DFT results

[DFT-r2SCAN] Al (Fm-3m), I(i), lowest-energy site, kick-out configuration with I on the Al site, I coordinated by 13 Al, host Al displaced from lattice sites: nearest I–Al separation = 2.94 angstrom, off-centre distance of iodine from the closest ideal aluminum site (vacated) = 0.01 angstrom